Computed values

## H-covered Si(001)-2×1, reaction Si2H6(g) + H* → Si2H5* + H2(g) (exchange with a surface group; the molecule's Si atom gives one of its own H atoms to the leaving group, and takes the surface's) at a surface Ge atom next to Ge, lateral cell area of 2.36 nm²
r2SCAN+rVV10 results
remark: not checked against measurements
adsorption energy of the reactant before it reacts (negative values mean binding): -0.34 eV
net reaction energy including product desorption, from separated reactants to separated products: -0.44 eV
energy of the adsorbed products relative to the separated reactants, before desorption: -0.49 eV
desorption energy of the gas-phase product: 0.05 eV

## surface reaction CH3CH2CH2_ads → CH3CH2CH_ads + H_ads on CoSi(100), Co/Si termination
r2SCAN+rVV10//rev-vdW-DF2 results
remark: the same calculation in rev-vdW-DF2 missed its lab check; the slab's lower magnetic state isn't used
activation energy (Ea) relative to the adsorbed reactant state: 0.63 eV

## gaseous As(OMe), name: methoxoarsenic
binary-encounter-Bethe (BEB) theory on Hartree-Fock orbitals with an ωB97M-V threshold results
remark: not checked against measurements
Maxwellian-averaged ionization rate coefficient at an electron temperature of 2 eV: 3.9e-16 m³/s
Maxwellian-averaged ionization rate coefficient at an electron temperature of 3 eV: 2.4e-15 m³/s
Maxwellian-averaged ionization rate coefficient at an electron temperature of 5 eV: 1.3e-14 m³/s
Maxwellian-averaged ionization rate coefficient at an electron temperature of 10 eV: 6e-14 m³/s

## gas-phase reaction Te(vinyl)Cl → TeCl + vinyl
a collision-limit estimate on CCSD(T)//PBE0-D3(BJ) results
remark: not checked against measurements; spin-orbit coupling is treated only roughly
log10 k∞ (s⁻¹), upper bound, 200 °C: -10.3
log10 k∞ (s⁻¹), upper bound, 300 °C: -5.3
log10 k∞ (s⁻¹), upper bound, 400 °C: -1.9

## atomic N adsorbed on hydroxylated hexagonal La2O3(0001), with 10.0 OH per nm², at an adsorbate coverage of 0.83 per square nanometre
RPBE-D3//r2SCAN+rVV10 results
remark: not checked against measurements; one of several forms of this termination; the surface is metastable, as it has a lower form; a bond of the surface opens
binding energy to the surface (negative if bound): -2.10 eV
energy of adsorption from half an isolated N2 molecule: 2.96 eV

## the reaction Rh(acac)(CO)2(g) → Rh(s) + CH2CO(g) + C2H2(g) + 3 CO(g) + 3/2 H2(g), acac: acetylacetonate
rev-vdW-DF2 results
remark: this method missed its lab check, putting depositions too far uphill
ΔE_elec of reaction: 6.89 eV
Gibbs free energy of reaction at 200 °C and 1 bar partial pressure of each gas: 2.34 eV
Gibbs free energy of reaction at 300 °C and 1 bar partial pressure of each gas: 1.53 eV
Gibbs free energy of reaction at 400 °C and 1 bar partial pressure of each gas: 0.72 eV

## clean Cu(111) surface, surface Cu atom (bonded to 9 Cu, and to O of the adsorbate; 0.1 Å above the adsorbate-free surface's top heavy atom) beside intact adsorbed acetylacetone (enol), surface concentration Γ = 1.14 nm⁻²
r2SCAN+rVV10 results
length of the shortest copper–copper bond: 2.53 Å
maximum Cu–Cu bond length: 2.56 Å
interatomic distance of the Cu-O bond (substrate to adsorbate): 2.27 Å

## 4H-SiC (P63mc), B on C's site, 4H polytype, quasi-cubic (k) C site, neutral, 1 unpaired electron, 1e20 defects/cm³, averaged over directions
PBEsol (partly with r2SCAN force constants) + T-matrix and Boltzmann transport results
remark: the same calculation in r2SCAN missed its lab check; leaves out scattering by the defect's spin or reorientation; rough, as its electronic state depends on the k-points; the force constants are rough; sensitive to a small gap between the defect's levels
κ_lat at 300 K with the defects modeled as pure mass disorder: 425 W/(m·K)
κL (300 K, defect IFC perturbation only): 232 W/(m·K)

## a-InGaZnO (In:Ga:Zn = 1:4:1), O atom (bonded to 3 Ga; 2.66 Å from the defect) at interstitial H (charge -1; as a hydroxyl; nearest metals Ga at 2.4 Å, Ga at 2.4 Å, Ga at 2.4 Å, Ga at 2.5 Å and Ga at 2.8 Å)
LAK on r2SCAN geometries results
remark: such values missed their lab check; a learned potential made the glass; it may ionize in a larger cell; metals trap two of the electrons, and in HSE06 such forms are almost never as stable as charge +1
¹⁷O QCC (C_Q): 5.59 MHz

## LuPb3 (Pm-3m), r2SCAN structure
r²SCAN results
average Fermi velocity: 10.2 ×10⁵ m/s

## coherent epitaxial film of In0.5Al0.5As on the (001) surface of In0.5Ga0.5As, Al atom (bonded to 4 As at 2.48 Å; 6.6 Å into the In0.5Al0.5As from the interface) in a stack
PBEsol ΔSCF on HSE06 geometries results
remark: atoms' shifts narrowly missed their lab check; one small model of the interface; the alloy is an ordered stand-in; the frozen core made Al's shifts 12% off in test molecules
aluminum 2p binding energy minus its average over the interior of the In0.5Al0.5As: 0.00 eV
aluminum 2p binding energy shift excluding final-state effects, measured from the average line inside the In0.5Al0.5As: 0.00 eV
final-state contribution to the Al 2p core-level shift relative to the mean line inside the In0.5Al0.5As: 0.00 eV

## wurtzite InN (#186), Cl on the N site (Cl(N))
r2SCAN with HSE06 band edges + a hydrogenic model with r2SCAN's band mass results
remark: an unsure finite-size correction; this method missed its lab check
(2+/+) level relative to the valence band maximum: 0.66 eV
(2+/+) level's depth below the conduction band minimum: 0.02 eV
(+/0) level relative to the valence band maximum: 0.67 eV
(+/0) level's depth below the conduction band minimum: 0.01 eV

## alpha-GaN, Ga on the N site (Ga(N)), charge -1, spin 1/2, about Cs symmetry, nucleus: Ga with 4 N at 1.92 to 1.96 Å, 4.99 Å from the atom with the most spin, mean of 2 alike
HSE06 results
remark: the isotropic part lacks core polarization
A_iso(⁶⁹Ga): 35.5 MHz
⁶⁹Ga anisotropic hyperfine parameter b (A∥ = a + 2b): 2.82 MHz

## borophosphosilicate glass with three B and two P to 14 Si (modelled as Si28B6P4O75), one He atom, at one cell's bottleneck, in a ring of 5 Si, 1 B, 1 P and 7 O atoms, centred 2.23 Å from the nearest atom of the undisturbed glass, closest contact He to B 2.41 Å
transition-state theory on r2SCAN+rVV10 results
remark: not checked against measurements; the glass is a bond-switching model; uncertain by an order of magnitude or more; a real film may be far more permeable
log_10 of the 25 °C dilute-gas permeability through that cell, expressed in mol s⁻¹ m⁻¹ Pa⁻¹: -15.8
log_10 of the 200 °C dilute-gas permeability through that cell, expressed in mol s⁻¹ m⁻¹ Pa⁻¹: -14.7
log_10 of the 400 °C dilute-gas permeability through that cell, expressed in mol s⁻¹ m⁻¹ Pa⁻¹: -14.2
log_10 of the 900 °C dilute-gas permeability through that cell, expressed in mol s⁻¹ m⁻¹ Pa⁻¹: -13.6

## t-phase Hf0.5Zr0.5O2 (P42/nmc) doped with 3.12% Ga (cation-site basis) and 1.56% F (anion-site basis), zero stress, one Zr16Hf15GaO63F special quasirandom structure (SQS)
LDA results
remark: the same calculation in r2SCAN+rVV10 missed its lab check
total energy difference with respect to the polar Pca2_1 polymorph: 27.0 meV per formula unit

## a-SiO2 (4.1 Si-CH3/nm²), etch step (*O)3Si(CH3) + HF(g) + NH3(g) → (*O)3SiF + CH4(g) + NH3(g) (HF replacing CH3, with NH3 as the proton's relay), surface Si with pre-reaction bonds to O of 1.61, 1.64 and 1.66 Å and to C of 1.84 Å, of which the 1.84 Å one breaks, lateral cell area 1.45 nm²
r2SCAN+rVV10 results
remark: one patch of a glass that a learned potential made; one site of one small amorphous model; the saddle covers only a later part of the step
ZPE correction to the activation energy from the adsorbed state: -0.04 eV
ZPE(TS) − ZPE(separated reactants): 0.12 eV

## gaseous Ta(allyl)Cl4⁻, doublet, anion of: (allyl)tetrachlorotantalum
ωB97X-D3(BJ) results
shortest distance from the central tantalum atom to a ligand carbon atom: 2.336 Å
maximum centre-to-ligand Ta–C distance: 2.353 Å
shortest distance from the central tantalum atom to a ligand chlorine atom: 2.375 Å
maximum centre-to-ligand Ta–Cl distance: 2.441 Å
min ∠Cl-Ta-Cl: 88 °
widest Cl–Ta–Cl angle: 176 °

## Al/Ni-terminated NiAl(110) with adsorbed CH2CHN
rev-vdW-DF2 results
remark: this method missed its lab check
ΔE_form with CH4, NH3 and H2 gases as the energy reference: 2.28 eV

## monoclinic ZrO2 (#14), Cr on the Zr site (Cr(Zr))
HSE06 results
nearest-neighbour Cr–O distance, charge state +2: 1.61 Å
off-centre displacement of the Cr atom at charge +2: 0.27 Å
nearest-neighbour Cr–O distance, charge state +1: 1.61 Å
off-centre displacement of the Cr atom at charge +1: 0.29 Å
nearest-neighbour Cr–O distance, charge state 0: 1.80 Å
off-centre displacement of the Cr atom at charge 0: 0.29 Å

## hydroxylated m-HfO2(-111) with terminal and bridging OH coverages of 2.3 and 2.3 nm⁻², surface O atom (bonded to 3 Hf; 3.2 Å below the surface's top heavy atom; one of 3 alike)
HSE06 ΔSCF on r2SCAN+rVV10 geometries results
remark: its lab check passed, but had no case like this
vacuum-referenced O 1s core-level binding energy calibrated against one experimental peak: 535.18 eV
O 1s BE shift from the substrate signal: -0.01 eV

## gaseous SnCl3(NHMe), name: trichloro(methylamido)tin
binary-encounter-Bethe (BEB) theory on Hartree-Fock orbitals with an ωB97M-V threshold results
remark: not checked against measurements
total cross section for ionization by electron impact at 10 eV: 0.0343 Å²
total cross section for ionization by electron impact at 12 eV: 0.288 Å²
total cross section for ionization by electron impact at 15 eV: 1.73 Å²
total cross section for ionization by electron impact at 20 eV: 5.74 Å²
total cross section for ionization by electron impact at 30 eV: 11.4 Å²
total cross section for ionization by electron impact at 50 eV: 16.0 Å²

## gaseous CdCl⁻, singlet, anion of: cadmium monochloride
ωB97X-D3(BJ) results
Hirshfeld partial charge on cadmium: -0.32 e
Hirshfeld partial charge on chlorine: -0.68 e

## hydroxylated wurtzite ZnO(0001), with 5.6 bridging OH per nm², reaction O-ZnEt* + O3 → O-Zn(OOOEt)* (oxidant's insertion; following O-H* + ZnEt2 → O-ZnEt* + C2H6; the grafted Zn is bonded to one O and one OH of the surface), 1.08 nm² cell
RPBE//r2SCAN+rVV10 results
remark: not checked against measurements; an electron probably moves on adsorption; its electronic state is in doubt; one determinant describes ozone poorly; the polar slab has an unscreened field; the surface has already gained unpaired spins
Ea (relative to the adsorbed state): 0.21 eV

## aqueous cleavage of the Si-O bond of Si(OH)-O at a corner of the cube Si8O12, whose other corners bear H (a cluster model of SiO2) by HF2⁻, explicit solvation by 3 further H2O, 1 mol dm⁻³ etchant, by an associative mechanism
ωB97M-V/SMD//B3LYP-D4 results
remark: this method missed its lab check
contribution of the gas-phase electronic energy to Δ‡G at T = 25 °C: -93.7 kJ/mol
continuum solvation contribution to ΔG‡ at 25 °C: 76.8 kJ/mol
zero-point energy contribution to the Gibbs free energy of activation at 25 °C: 9.4 kJ/mol
thermal contribution to the activation enthalpy (excluding zero-point energy) at 25 °C: -0.9 kJ/mol
activation entropy term −TΔS‡ at 25 °C: 59.7 kJ/mol